Calculated properties

According to HSE, V_O + N near the interface of amorphous SiO2 on beta-Ga2O3(-201) (1.0 Å into the β-Ga2O3 from interface 1) (remark: one site in one model; shallow levels aren't counted; the passivant doesn't stay bonded at the defect; includes a wider rearrangement of the stack; probably a metastable form; a more oxidized form may be more stable; its depth differs with its charge) has a stable charge with the Fermi level at the CBM of β-Ga2O3 of -1 e.
At the HSE06 on r²SCAN geometries level, a Ga atom (bonded to 4 O; 2.40 Å from the defect) at interstitial H (charge +1; as a hydroxyl; nearest metals Ga at 2.2 Å, Ga at 2.4 Å, Ga at 2.5 Å, In at 2.9 Å and Ga at 3.3 Å) in non-crystalline In-Ga oxide of metal composition In:Ga = 1:2 (remark: such values missed their lab check; a learned potential made the glass) shows a ⁷¹Ga quadrupole coupling C_Q (eQV_zz/h) of 27.9 MHz.
At the ωB97M-V//ωB97X-D3(BJ) level, the gas-phase dissociative electron attachment e⁻ + AsMe2(SiMe3) → AsMe2 + SiMe3⁻ (remark: not checked against measurements) shows a thermochemical threshold Eth(0 K) of 1.95 eV.
According to GGA-PBEsol, Ru on the Cu site at the CSL interface between Al-terminated θ-CuAl2(001) and O-terminated α-quartz SiO2(0001) (one solute atom per 1.08 nm², matched at 3:5 surface cells, rotated by 15°, SiO2 strained by 3.5% and -0.4%) (remark: the same calculation in r2SCAN missed its lab check; an idealized interface, with no sites tried inside the SiO2; the partner has distorted; the conductor would break within itself first; the fracture surfaces are metastable; the bare oxygen-rich face may have a lower form) has a Rice-Wang change in work of separation per solute atom, solute on the CuAl2 fracture surface (negative if embrittling) of 0.34 eV.
According to harmonic transition-state theory on r²SCAN+rVV10//rev-vdW-DF2, the reaction SiBrI2* → SiBrI* + I* on Si-terminated ZrSi2(021) (axes c < a < b) (remark: the same calculation in rev-vdW-DF2 missed its lab check on barriers; no saddle, as the path falls straight to the products) has a lg(k_fwd/s⁻¹) at 200 °C of 12.3, a lg(k_fwd/s⁻¹) at 300 °C of 12.3, a lg(k_fwd/s⁻¹) at 400 °C of 12.3 and a log10 of the reverse rate coefficient in s⁻¹ per surface site at 300 °C, for unit coverages of the reacting species of 2.9.
According to r²SCAN on HSE06 geometries, the Au–Cr complex (Au(Si)–Cr(i)) in diamond cubic Si (charge 0, spin 3/2, about C3v symmetry, nucleus: Si with 3 Si at 2.35 to 2.36 Å, 1 Au at 2.50 Å and 1 Cr at 2.69 Å, 2.69 Å from the atom with the most spin, mean of 3 alike) (remark: may be spin-contaminated; sensitive to the k-mesh) has a Voronoi spin population of the atom of -0.118 electrons.
According to G0W0@ωB97X-D3(BJ)//ωB97X-D3(BJ), gaseous CBr3 (name: tribromomethyl radical) (remark: not checked against measurements) has a negative of the energy of occupied level 1 relative to vacuum, counted from the highest, degenerate levels grouped of 8.4 eV, a negative of the energy of occupied level 2 relative to vacuum, counted from the highest, degenerate levels grouped of 10.6 eV, a negative of the energy of occupied level 3 relative to vacuum, counted from the highest, degenerate levels grouped of 11.1 eV, a negative of the energy of occupied level 4 relative to vacuum, counted from the highest, degenerate levels grouped of 11.4 eV, a negative of the energy of occupied level 5 relative to vacuum, counted from the highest, degenerate levels grouped of 11.7 eV and a negative of the energy of occupied level 6 relative to vacuum, counted from the highest, degenerate levels grouped of 13.1 eV.
According to r²SCAN, Cu dissolved in NbSi2 (P6222) (rich limits set by the pure elements or spontaneous vacancies, ignoring other compounds) (remark: not checked against measurements) has a Nb-rich equilibrium activation enthalpy of interstitial diffusion, with its most stable site as the zero of energy of 3.29 eV and a Si-rich equilibrium activation enthalpy of interstitial diffusion, with its most stable site as the zero of energy of 2.48 eV.
According to PBEsol on r²SCAN geometries, an extra Be atom in FSG dielectric (SiOF) (7% F) (charge 0, mean over cells' lowest sites) (remark: not checked against measurements; the glass is a bond-switching model) has a solution energy relative to bulk Be of 0.68 eV and a formation energy with μ_Be set to the energy of an isolated Be atom of -3.30 eV.
According to r²SCAN, interstitial H in amorphous In-Sn-Zn oxide (In:Sn:Zn = 1:1:1) (150-atom sample no. 5) (remark: a learned potential made the glass; not checked against measurements; the RPA puts such levels lower in energy; the trap may ionise in a larger cell) has a +1/-1 transition level depth below the conduction band edge, from the global-minimum site of each charge state of -0.80 eV.
At the ωB97M-V/C-PCM//B3LYP-D4 level, acid hydrolysis of the Si–O bond in the SiO2 cluster model Si(OH)2F-OSi(OH)3 by aqueous H3O⁺ (4 further explicit waters, etchant at 1 mol/L, associative path) (remark: this method missed its lab check; probably too high, as the hydronium must stay beside the bond) shows an effective activation Gibbs energy at 25 °C (maximum rise above the lowest preceding minimum, reactants included) of 76.1 kJ mol⁻¹ and a base-10 logarithm of the per-bond Eyring rate in s⁻¹ at 25 °C and an etchant concentration of 1 mol L⁻¹ of -0.5.
At the GGA-PBEsol level, randomly placed S atoms on Ir sites in Ir (Fm-3m) (12.0 per 100 lattice sites) (remark: many defects may have changed form on relaxing; not fully relaxed) shows a g(EF), electronic density of states per atom at the Fermi level of 0.88 states/(eV atom).
At the B2GP-PLYP-D3(BJ)//ωB97X-D3(BJ) level, the gas-phase ion-pair formation e⁻ + Sb(NEtMe)2(OH) → Sb(NEtMe)2⁺ + OH⁻ + e⁻ (remark: not checked against measurements) shows a thermochemical threshold Eth(0 K) of 7.67 eV.
According to ωB97M-V/SMD//B3LYP-D4, NH3-mediated hydrolytic rupture of the Si-H bond in Si(OSiH3)2(SiH3)-H (aq), a cluster model of the native oxide on Si (3 further explicit waters, etchant at 1 mol/L, associative path) (remark: this method missed its lab check) has a contribution of the gas-phase electronic energy to Δ‡G at T = 25 °C of -7.9 kJ mol⁻¹, a continuum solvation correction ΔΔG_solv to the free-energy barrier at 25 °C of 12.7 kJ mol⁻¹, a zero-point correction to the Gibbs free energy barrier at 25 °C of -2.2 kJ mol⁻¹, a thermal enthalpy contribution to ΔG‡ at 25 °C of -3.0 kJ mol⁻¹ and a -TΔS term in the Gibbs free energy barrier at 25 °C of 64.4 kJ mol⁻¹.
At the r²SCAN level, H diffusion along the Σ5 (310)[001] symmetric tilt grain boundary in fcc Al (remark: this method missed its lab check) shows an activation energy for diffusion along [001] (including any defect formation energy) of 0.28 eV, an activation energy for diffusion along [1-30] (including any defect formation energy) of 0.33 eV, an activation energy in the easiest direction minus the bulk value of 0.07 eV and a ΔQ + E_seg for the direction of lowest activation energy, with ΔQ = Qgb − Q_bulk of -0.30 eV.
According to r²SCAN+rVV10, the band of the symmetric Rh-N stretch of N bonded to two C and two Rh (mixed with the motion of the slab's own bonds; one mode per cell) at the reacting site after the step SiMe3(NMe2) → SiMe3* + NMe2* on bare Rh(111) (1.0 nm² cell) (remark: not checked against measurements; the product may have lower forms) has an IR intensity per cell with the field normal to the surface of 3.9 km/mol.
According to rev-vdW-DF2, an ordered monolayer of the thiol C12H26S (R-SH → RS* + ½ H2, R = dodecyl) on bare θ-TaN(0001), ending in Ta (3.84 molecules per nm², 2 per cell) (remark: not checked against measurements; the uncoated surface has a lower, rebuilt form) has a per-molecule reaction energy ΔEr (from the uncoated surface and gaseous reactant, ΔEr < 0 favorable) of -3.92 eV and an energy change per unit area on reaction of the gas with the uncoated surface (negative if energy is released) of -15.0 eV/nm².
At the HSE06 on r²SCAN geometries level, an O atom (bonded to 3 In and 1 Zn at 2.13 to 2.32 Å) in non-crystalline In-Zn oxide of metal composition In:Zn = 2:1 (defect-free, quenched sample 5) (remark: such values missed their lab check; a learned potential made the glass) shows a ¹⁷O quadrupole coupling constant (C_Q) of 4.74 MHz.
At the r²SCAN on r²SCAN+rVV10 geometries level, an O atom (bonded to Mo, and to In of the surface) of intact adsorbed MoO2Cl2 on bare bixbyite In2O3(111) (coverage 0.56 per nm²) (remark: at best metastable, as a reacted form is lower) shows an O Bader charge (ground state) of -0.92 e.
According to r²SCAN on HSE06 geometries, Ga on Al's site next to Li on Al's site in wurtzite AlN (P63mc) (charge 0, spin 1, about Cs symmetry, nucleus: Al with 4 N at 1.87 to 1.91 Å, 4.62 Å from the atom with the most spin, mean of 2 alike) has a ²⁷Al quadrupolar coupling constant of 4.89 MHz and a Voronoi spin population of the atom of -0.004 electrons.
According to r²SCAN, rutile GeO2 (P42/mnm) with Mo on 6.25% of the Ge sites (2.2×10²¹ cm⁻³) (periodic array of neutral dopants, at the undoped r2SCAN lattice, no spin-orbit coupling) (remark: not checked against measurements) has a Mo d-band center (majority spin, in the conduction band) relative to the valence band maximum of 2.82 eV, a lower band edge of the majority-channel Mo d resonance in the conduction band with respect to the VBM of 2.77 eV, a majority-spin Mo d band top in the conduction band, referenced to the valence band maximum of 2.85 eV, an occupation of the majority-spin Mo d level in the conduction band of 0.0 % and a share on Mo of the majority-spin Mo d level in the conduction band of 76 %.
At the r²SCAN molecular dynamics level, the recoil ejection of HfF from the surface of clean amorphous HfO2 after replacing O with 2 F at 2.5 nm⁻² (kick along the outward normal to the group HfF as a whole with ligands that it shared with its neighbours, which has 3 Hf-O, 3 Hf-F and 1 F-Hf bonds to the surface and whose Hf lies 2.83 Å below the highest atom, 1.19 nm² cell at 0 K, one trajectory after a recoil of 17.96 eV) (remark: may be off, as the trajectory didn't conserve energy well; a learned potential made the glass) shows an ejection angle from the surface normal as the HfF4 clears the surface of 18 degrees, a parallel kinetic energy E∥ of HfF4 on clearing the surface of 0.12 eV, an internal kinetic energy of HfF4 at the moment of escape of 2.73 eV, a slab kinetic energy as HfF4 clears the surface of 3.46 eV and a max. displacement in the slab as the HfF4 group gets clear of 0.83 Å.
According to HSE06 ΔSCF on r²SCAN+rVV10 geometries, a surface O atom (bonded to 2 H and Ta; donating an H bond to Cl; 2.0 Å below the adsorbate-free surface's top heavy atom) beside reacted HCl (split into Cl (on Ta) and H (on O)) on a-Ta2O5 functionalized with OH at 4.7 groups/nm² (coverage 0.79 per nm²) (remark: its lab check passed, but had no case like this; one small patch, and a learned potential made the glass; the surface is metastable, as it has a lower form; other products may be lower) has a BE(O 1s) relative to E_vac of the surface prior to adsorption (single-line experimental calibration) of 538.84 eV and an O 1s binding energy shift relative to the substrate peak of 3.52 eV.
According to r²SCAN+rVV10//rev-vdW-DF2, the surface reaction CH3Cl* → CH3* + Cl* on aluminum-terminated D023-ZrAl3(110) (remark: the same calculation in rev-vdW-DF2 missed its lab check) has an intrinsic activation energy of the surface step, from the adsorbed reactant of 0.31 eV and a transition-state energy referenced to the vapor-phase reactant of -0.07 eV.
At the transition-state theory on rev-vdW-DF2//r²SCAN+rVV10 level, the reaction O-Si(OEt)3* + H2O → O-Si(OH)(OEt)2* + EtOH (co-reactant's ligand exchange; following O-H* + Si(OEt)4 → O-Si(OEt)3* + EtOH; the grafted Si is bonded to one O of the surface) on α-cristobalite SiO2(101) with 4.9 single silanols per nm² (1.63 nm² cell) (remark: r2SCAN+rVV10 missed its lab check on barriers; a higher saddle may lie on the way) shows a lg(r/s⁻¹) per free surface site, gas → TS, 1 Torr, 100 °C of -6.4, a lg(r/s⁻¹) per free surface site, gas → TS, 1 Torr, 200 °C of -4.9, a lg(r/s⁻¹) per free surface site, gas → TS, 1 Torr, 300 °C of -4.0, a lg(r/s⁻¹) per free surface site, gas → TS, 1 Torr, 400 °C of -3.3, a log10[k(100 °C)/s⁻¹], starting from the adsorbed state of -3.9 and a log10[k(200 °C)/s⁻¹], starting from the adsorbed state of -0.7.
At the HSE level, P on Ge's site next to a vacancy of Ge in diamond-cubic Ge (Fd-3m) (at the measured lattice, charge -2, spin 1/2, about Cs symmetry, nucleus: Ge with 3 Ge at 2.48 to 2.53 Å, with the most spin, mean of 2 alike) (remark: probably depends on the cell's size; sensitive to the k-mesh; the isotropic part lacks core polarization) shows an a_iso(⁷³Ge) of -185 MHz and an anisotropic ⁷³Ge hyperfine coupling constant b (A∥ = a + 2b) of -6.51 MHz.
According to r²SCAN+rVV10//rev-vdW-DF2, the loss of one CH3CH(CH2)CH3 ligand from Al(CH3CH(CH2)CH3)3Cl* to form Al(CH3CH(CH2)CH3)2Cl* + CH3CH(CH2)CH3* on the aluminum/ruthenium-terminated RuAl(110) facet (remark: this method puts whole depositions too far uphill; the slab's lower magnetic state isn't used) has a surface reaction energy ΔE, each adsorbate in its own cell of -1.69 eV.
According to PBE0-D3(BJ) on r²SCAN+rVV10 geometries, the reaction B-C + HBr → B-Br + H-C of one molecule with one B-C bond in amorphous SiBCN network in which 8% of the atoms are hydrogen (simulation cell Si28B24N54C8H10) (at one 1.72 Å bond picked for a low transition state, with the attacked B bonded to 1 N and 2 C, and the leaving C to 4 B at angles of 87°, 109° and 119° to the bond) (remark: the same calculation in r2SCAN+rVV10 missed its lab check on reaction energies; the glass is a bond-switching model; this glass's gap and easiest reactions may be those of defects; the molecule splits at another bond first) has a reaction energy relative to the gas-phase molecule and the pristine glass (negative = exothermic) of -1.18 eV.
At the r²SCAN level, Ag on Al's site in ScAl (Pm-3m) (rich limits set by the pure elements or spontaneous vacancies, ignoring other compounds) (remark: not checked against measurements) shows a solution energy of Ag under Sc-rich conditions, relative to bulk Ag of -0.55 eV and a solution energy of Ag under Al-rich conditions, relative to bulk Ag of 0.43 eV.
At the PBEsol on HSE06 geometries level, Zn on the Mg site (ZnMg) in MgO (Fm-3m) (charge +1, spin 1/2, about D2h symmetry, nucleus: O with 6 Mg at 2.09 to 2.12 Å, 3.01 Å from the atom with the most spin, mean of 4 alike) (remark: not a gapped ground state in this method) shows an isotropic hyperfine interaction with the oxygen-17 nucleus of -0.52 MHz, a uniaxial hyperfine constant b of the oxygen-17 nucleus (A∥ = a + 2b) of -2.16 MHz, a CQ(¹⁷O) of -0.36 MHz and a Voronoi spin population of the atom of 0.015 electrons.
At the r²SCAN on HSE06 geometries level, the Zr–H complex (Zr(Al)–H(i)) in sapphire (Al2O3) (charge -2, spin 1, about C3 symmetry, nucleus: Zr with 1 H at 1.78 Å and 6 O at 2.15 to 2.26 Å, part of the defect and with the most spin) (remark: hardly checked against measurements for such a metal; much of the isotropic part may be the PAW potential's error; the isotropic part is numerically unsure by about 3 MHz; the orbital term is left out, and may be large; the isotropic part lacks core polarization; in a test radical the isotropic part was over 25% off the all-electron value) shows an isotropic component of the ⁹¹Zr hyperfine tensor of 122 MHz.
According to r²SCAN, a Zn atom (bonded to 4 O at 1.82 to 2.00 Å) in amorphous In-Ga-Zn oxide (In:Ga:Zn = 3:1:1) (defect-free, quenched sample 6) (remark: such values missed their lab check; a learned potential made the glass) has a ⁶⁷Zn NQCC (C_Q) of -26.2 MHz and an EFG tensor asymmetry of 0.67.